[DFT (PBE)] PdCu (P4/mmm, #123), 3 + 3 superlattice: Drude plasma energy (mean over directions) = 5.747 eV, Drude plasma energy (in the basal plane) = 5.999 eV, Drude plasma energy (along c) = 5.207 eV, resistivity times mean free path, ρλ (mean over directions) = 8.768 10⁻¹⁶ Ω m², resistivity times mean free path, ρλ (in the basal plane) = 7.726 10⁻¹⁶ Ω m², resistivity times mean free path, ρλ (along c) = 12.00 10⁻¹⁶ Ω m²